Computed values

We ran PBEsol on rescaled r2SCAN geometries on (10$\bar{1}$0) cleavage through a layer of interstitial Cu in GaN (gallium(III) nitride) (P6$_3$mc, no. 186) (wurtzite phase, Cu areal density 1.51 nm⁻², i.e. 1 per 4 in-plane primitive cells, no net charge, cleavage between atomic layers separated by 1.84 Å, mixed Ga/N termination on each side) (remark: not checked against measurements; may be of another magnetic state) and found that its change in the rigid work of separation per Cu atom (from the pure crystal's) is -3.14 eV, its peak traction (in rigid separation, estimated at r2SCAN's peak opening) is 30.2 GPa and its relative change in the peak traction (from the pure crystal's, estimated at r2SCAN's peak opening) is -16.2 %.